RbNbO(P2O7) (space group P21/c) by r2SCAN → Rb 4p electron count per atom (filled states) 6.0, mean energy of the filled rubidium 4p states measured from the valence band edge -7.74 eV, Nb 4d electron count per atom (filled states) 2.6, mean energy of the filled niobium 4d states measured from the valence band edge -3.41 eV, P 3p electron count per atom (filled states) 1.1, mean energy of the filled phosphorus 3p states measured from the valence band edge -5.07 eV
Ag4Au2Sn3 (space group C2/m, monoclinic) by r2SCAN → ħω_p (intraband, unscreened) 5.74 eV, smallest principal value of unscreened ħω_p 5.28 eV, lowest volume plasmon energy E_p 10.37 eV, plasmonic quality factor −ε_1/ε_2 at 633 nm 0.55, solar absorptance of an opaque sample 30 %, light transmittance τ_v of a 10 nm layer 22 %
SrAl4O7 (space group Pmn2_1, orthorhombic) by r2SCAN → zz component of the Sr electric-field-gradient tensor in its principal axis system 3.92 ×10²¹ V/m², Sr quadrupolar asymmetry parameter η_Q 0.71, Sr quadrupolar coupling constant C_Q (absolute value) 28.9 MHz, highest nuclear quadrupole resonance frequency of strontium 4.61 MHz
ordered Mg0.25Zn0.75 (space group P6_3/mmc, hexagonal) by r2SCAN → reflectivity at 450 nm 75 %, reflectivity at 550 nm 70 %, reflectivity at 633 nm 70 %, reflectivity at 650 nm 70 %